Si(100)-(2×1), with one OH and one H on each dimer, and every OH on the same side of the row, band of the antisymmetric C-H stretch of CH3 bonded to C (6 modes per cell) at the reacting site after the step O-H* + Hf(NEtMe)4 → O-Hf(NEtMe)3* + HNEtMe, 1.2 nm² cell | GGA-PBEsol (remark: not checked against measurements; the product may have lower forms) | integrated IR absorption intensity per cell, polarised along the surface normal: 26 km/mol
α-cristobalite SiO2(101) surface with 4.9 NH2/nm², band of the antisymmetric N-H stretch of weakly hydrogen-bonded NH2 bonded to Si (3 modes per cell) at the reacting site before the step N-H* + Hf(NEtMe)4 → N-Hf(NEtMe)3* + HNEtMe, computational cell 1.6 nm² in area | rev-vdW-DF2 (remark: not checked against measurements; one of several forms of this termination) | integrated IR absorption intensity per cell, polarised along the surface normal: 15 km/mol